Calculated properties

Q: What does PW6B95-D3(BJ) on a saddle from the learned potential OrbMol-v2 give for the gas-phase protolysis WH2F4 + H2 → WH3F3 + HF (remark: not checked against measurements; DFT didn't confirm this saddle)?
A: The electronic energy of the singlet transition state relative to the separated reactants is 98.2 kJ mol⁻¹.